Computed values

Q: What does DFT-r2SCAN give for MgMo2O4 (I-4m2)?
A: The net moment is 0.00 μB per atom.

Task: estimate the DFT-PBEsol result for Sn5Se7 (C2/m).
Answer: density 6.11 g/cm³, energy above competing phases 17 meV/atom and states at Fermi level 0.24 per eV per atom

Q: What does r2SCAN+rVV10 give for Pb27Ti2IrO33 (P1)?
A: The shear modulus is 17 GPa and the Young's modulus is 43 GPa.

Task: estimate the r2SCAN+rVV10 result for defect chalcopyrite ZnGa2Se4 (I-4).
Answer: density 5.20 g/cm³, energy above competing phases -28 meV/atom and cohesive energy 3.40 eV/atom
As measured, it has a density of 5.21 g/cm³ (defect chalcopyrite, structure type marked uncertain).

Q: What does DFT-r2SCAN give for Sc2Rh5Sn (Pbam)?
A: The root-mean-square Fermi velocity is 2.67 10⁵ m/s, the plasma frequency along a is 3.06 eV, the plasma frequency along b is 2.72 eV and the plasma frequency along c is 3.10 eV.

Q: What does r2SCAN+rVV10 give for Rb2SbBr5 (I4mm)?
A: The net moment is 0.00 μB per atom.

Task: estimate the DFT-HSE06 result for Ag2Ga2Te3S (C2).
Answer: theoretical band gap 1.44 eV

Q: What does r2SCAN+rVV10 give for ScF3 (P6/mmm)?
A: The energy of formation is -4.26 eV per atom.
In the lab, ScF3 (Pm-3m) shows a formation enthalpy of -1611.7 kJ/mol (298.15 K).

Q: What does DFT-r2SCAN give for Pr3Co2Sn7 (Cmmm)?
A: The volume is 24.1 Å³ per atom.

Task: estimate the DFT-r2SCAN result for double perovskite Ba2MnMoO6 (Fm-3m).
Answer: shear modulus 67 GPa and Young's modulus 173 GPa

Task: estimate the r2SCAN+rVV10 result for D0a TaNi3.
Answer: theoretical band gap 0.00 eV

Task: estimate the DFT-r2SCAN result for the Pt7Au (110) surface (Fm-3m).
Answer: surface energy 1.73 J/m²